Calculated properties

formula	symmetry	theory	interband ε2 (0.5 eV)	interband ε2 (0.75 eV)	interband ε2 (1 eV)	interband ε2 (1.25 eV)	interband ε2 (1.5 eV)	interband ε2 (2 eV)
BaAgGa2Si	Imm2	DFT-r2SCAN	49	34	18	19	19	19